1. W (Im-3m), free-standing 1.12 nm thick (110) film, 5 atomic layers, with 7 Cl atoms/nm² adsorbed in an ordered layer on the top face, 300 K, current along [1-1-1]: RPBE on rescaled r²SCAN geometries (remark: not checked against measurements; the adsorbed atoms are so close that they probably repel and overlap) ballistic conductance per unit width 12.2 G₀/nm, Sharvin conductance per unit area 0.835 ×10¹⁵ S/m², ballistic conductance per unit area relative to bulk 0.968, electrical conductivity normalized to the bulk value for the same constant relaxation time 0.642, ballistic conductance normalized to the clean-film value in the same crystallographic direction 0.724
2. bilayer of HfSSe (S-Hf-Se from the bottom) on GaSe in AbbA AbC stacking, stacking notation starts at the bottom, capitals mark anions, common in-plane lattice imposed on the layers: optB86b-vdW (remark: not checked against measurements) electrostatic potential of the top vacuum region relative to the bottom one -150.9 mV
3. bare, unpassivated (001) surface of the monoclinic polymorph of HfO$_2$, P atom (bonded to 3 H, and to Hf of the surface) of intact adsorbed PH3, areal coverage of 0.95 per square nanometer: PBEsol ΔSCF on r²SCAN+rVV10 geometries (remark: its lab check passed, but had no case like this; the surface is metastable, as it has a lower form) binding energy E$_b$ of the phosphorus 2p3/2 level with respect to the vacuum level of the surface without adsorbates (calibrated to one measured line) 136.92 eV
4. Ga_Si near the SiO$_2$/Al$_{0.25}$Ga$_{0.75}$N polar-face interfaces, Al$_{0.25}$Ga$_{0.75}$N(000$\bar{1}$)/a-SiO$_2$, N face, interface 2, 2.0 Å into a-SiO$_2$, site coordinated by 1 N + 3 O: HISS (remark: one site in one model; not converged with the cell's size; a broken-symmetry spin state; the same calculation in HSE06 missed its lab check) Fermi level position above the Al$_{0.25}$Ga$_{0.75}$N VBM where the stable charge state changes between +1 and 0 0.29 eV
5. diamond(111) with each outermost C atom bearing one H, ordered monolayer of the alkene C8H8 (C-H* + R-CH=CH2 → C-CH2CH2R*, R = phenyl), 2-molecule cell, 5.21 molecules/nm²: rev-vdW-DF2 (remark: this kind of calculation missed its lab check; such tilts were far too large) average angle between the molecular tails and the surface normal 13 deg
6. BN (F-43m), C on B's site next to a vacancy of N, charge +1, spin 1/2, about C3v symmetry: PBEsol on HSE06 geometries total spin-up minus spin-down population of the B atoms 0.34 electrons, total spin-up minus spin-down population of the C atoms 0.51 electrons, total spin-up minus spin-down population of the N atoms 0.15 electrons
7. amorphous mixed oxide of indium, gallium and zinc in the atomic proportions 1:1:2, Zn atom (bonded to 4 O; to 5 O without the defect; 2.42 Å from the defect) at an O vacancy (charge +2; the missing O was bonded to 1 In, 1 Ga and 1 Zn; nearest metals In at 2.2 Å, Ga at 2.3 Å, Zn at 2.4 Å, Zn at 3.2 Å and Zn at 3.3 Å): r²SCAN (remark: such values missed their lab check; a learned potential made the glass) nuclear quadrupole coupling constant C_Q of ⁶⁷Zn 19.6 MHz, quadrupole asymmetry parameter η 0.82
8. amorphous mixed oxide of indium, gallium and zinc in the atomic proportions 2:3:1, O atom (bonded to 1 In and 2 Ga; 2.32 Å from the defect) at an O vacancy holding one H (charge -1; as H on metal; the missing O was bonded to 1 In, 2 Ga and 1 Zn; nearest metals Zn at 1.6 Å, Ga at 2.0 Å, Ga at 2.1 Å, In at 2.5 Å and Ga at 2.9 Å): r²SCAN (remark: such values missed their lab check; a learned potential made the glass; it may ionize in a larger cell; metals trap two of the electrons, and in HSE06 such forms are almost never as stable as charge +1) ¹⁷O quadrupole coupling constant (C_Q) 6.31 MHz, quadrupole asymmetry parameter η 0.26
9. clean Si(001)-(2×1) surface, reaction Ge2H6(g) → Ge2H5* + H* (dissociative adsorption) at facing atoms of two dimer rows (bare Si and bare Si), in-plane supercell area of 2.36 nm²: r²SCAN+rVV10 (remark: this method missed its lab check on barriers; a state with two lone dangling bonds may have a lower, spin-polarized form; no saddle was found; the barrier from the intact adsorbed state is unknown) ΔE‡ from the start of the reaction path 0.00 eV
10. charge-compensated Al/Sc co-doped polar orthorhombic Hf$_{0.5}$Zr$_{0.5}$O$_2$ (Pca2_1) with Al on 3.12% and Sc on 3.12% of cation sites and vacancies on 1.56% of O sites, zero stress, one Hf$_{15}$Zr$_{15}$AlScO$_{63}$ special quasirandom structure (SQS): HSE06 on r²SCAN+rVV10 geometries (remark: not checked against measurements) theoretical E$_g$ (counting any defect levels) 5.31 eV
11. single Rb impurity in porous organosilicate glass (SiCOH) with methyl groups numbering two-thirds of the Si atoms, ε$_F$ = E$_g$/2, referenced to the VBM: HSE06 on r²SCAN geometries (remark: not checked against measurements; the glass is a bond-switching model) most stable charge state 1 e
12. bare wurtzite ZnO(10-10), ordered monolayer of the carboxylic acid C13H23F3O2 (R-COOH → RCOO* + H*, R = 12,12,12-trifluorododecyl, H* on a surface anion), 3.98 molecules per nm², 2 per cell: r²SCAN+rVV10 on rev-vdW-DF2 geometries (remark: not checked against measurements) monolayer formation energy per molecule from the uncoated substrate and the vapor (negative values favorable) -3.24 eV
13. quartz (silica) (P3$_2$21), C–Li complex (C$_\text{Si}$–Li$_\text{i}$), most stable geometry for each charge state: r²SCAN (remark: not checked against measurements) lowest eigenvalue of the elastic dipole tensor in charge state -1, with the Fermi level at the VBM (positive for lattice expansion) -4.7 eV, elastic dipole tensor, middle principal component, q = -1, E$_F$ at VBM, positive if the defect expands the lattice 7.3 eV, most positive principal value of the elastic dipole tensor for charge state -1, Fermi level pinned at the VBM (positive for an expansive defect) 12.3 eV
14. amorphous mixed oxide of indium, gallium and zinc in the atomic proportions 3:2:1, In atom (bonded to 4 O and 1 H; to 6 O without the defect; 1.94 Å from the defect) at an O vacancy holding two H (charge +2; as one H on metal and a hydroxyl; the missing O was bonded to 2 In and 1 Ga; nearest metals In at 2.0 Å, In at 2.1 Å, Ga at 2.8 Å, Ga at 3.0 Å and Ga at 3.4 Å): r²SCAN (remark: such values missed their lab check, which had only other elements; a learned potential made the glass) ¹¹⁵In quadrupolar coupling constant C_Q 351 MHz, quadrupole asymmetry parameter η 0.28
15. the gas-phase protolysis Mo((CH3)3CN)2Cl2 + HI → Mo((CH3)3CN)2ClI + HCl: ωB97X-D3(BJ) entropy of the singlet transition state relative to the separated reactants at 298 K and 1 bar -146.9 J/(mol K), zero-point energy of the singlet transition state relative to the separated reactants -2.3 kJ mol⁻¹
16. InAl$_3$P$_4$ (P$\bar{4}$3m), interstitial Cl atom, chemically ordered alloy: HSE shortest Cl–P separation, defect charge +1 2.13 angstrom, shortest Cl–Al separation, defect charge -1 2.35 angstrom
17. ZrN (Fm-3m), O trapped at a vacancy of N, O next to 6 Zr: r²SCAN (remark: rough, from a coarse k-mesh) Ω$_{rel}$ 0.2 Å3
18. amorphous oxide of Ga and Zn in the atomic ratio 1:5, O atom (bonded to 4 Zn; 3.50 Å from the defect) at an O vacancy (charge +2; the missing O was bonded to 4 Zn; nearest metals Zn at 2.1 Å, Zn at 2.6 Å, Zn at 2.7 Å, Zn at 2.8 Å and Zn at 3.4 Å): HSE06 on r²SCAN geometries (remark: such values missed their lab check; a learned potential made the glass) ¹⁷O quadrupole coupling constant (C_Q) -3.20 MHz
19. Ca-Hf codoped zincblende Al$_{0.75}$Sc$_{0.25}$N with 4.17% and 4.17% of the cations replaced, respectively, zero stress, one Al$_{32}$Sc$_{12}$Hf$_2$Ca$_2$N$_{48}$ special quasirandom structure (SQS): HSE06 on r²SCAN+rVV10 geometries (remark: this method missed its lab check) theoretical E$_g$ (counting any defect levels) 3.59 eV
20. Cl-covered GaN(10$\bar{1}$0) at a coverage of 4.1 Cl atoms/nm², starting from the clean surface, surface area of 0.99 nm² per cell: r²SCAN+rVV10 (remark: from a provisional projection) mean ICOHP of the intact N–Ga back bonds before modification, for surface N bonded to 1 Cl of the added atoms -7.05 eV, mean ICOHP per intact N–Ga back bond in the modified surface, surface N carrying 1 added Cl -5.23 eV
21. wurtzite aluminum nitride (P6$_3$mc), Be–vacancy complex (Be$_\text{Al}$–V$_\text{Al}$), charge -1, spin 3/2, about Cs symmetry, nucleus: Al with 4 N at 1.87 to 1.91 Å, 1.87 Å from the atom with the most spin, mean of 2 alike: HSE (remark: a state with opposed spins is lower; the ground state is unsure) spin density integrated over the atom's Voronoi cell 0.001 electrons, s-orbital spin population in the atom's PAW sphere -0.003 electrons, N$_p$↑ − N$_p$↓ in the atom's PAW sphere -0.005 electrons, integrated d spin density inside the atomic PAW sphere 0.004 electrons
22. Gd-doped polar orthorhombic HfO$_2$ (Pca2₁) with Gd on 12.5% of cation sites and charge-compensating vacancies on 3.12% of O sites, ε = 0% (biaxial), (001) film, Hf$_{28}$Gd$_4$O$_{62}$ SQS supercell, uniform P reversal along the tetragonal-mediated path: r²SCAN+rVV10 anion switching displacement relative to the cations (mean) 0.409 angstrom, mean effective charge of an anion over its switching displacement -1.98 e
23. SiO$_2$ on the {0001} faces of 4H-SiC (structural model 4), C atom (bonded to 1 C at 1.64 Å and 3 Si at 1.90 to 1.92 Å; 3.2 Å from the defect's centre; 1.3 Å into the 4H-SiC from the interface at the Si face (0001) of 4H-SiC) at a regular C-C bond with added 2 H (charge +2; 0.1 Å into the 4H-SiC from the interface at the Si face (0001) of 4H-SiC) in a stack: HSE06 ΔSCF (remark: atoms' shifts narrowly missed their lab check; one small model of the interface; a bond of the stack has broken; the named bond stays whole, and another breaks) defect-induced shift in the C 1s binding energy of the same atom 0.81 eV
24. Cr-doped Σ11 (113)[1$\bar{1}$0] symmetric tilt grain boundary in bcc Mo, optimal segregation site, A = 0.99 nm² per solute atom: r²SCAN shortest Cr-Mo distance from the solute 2.39 angstrom, Cr solute charge from Bader analysis 0.05 e, Hirshfeld magnetic moment on the Cr solute atom 0.00 μB, Voronoi volume of the Cr solute 13.9 Å3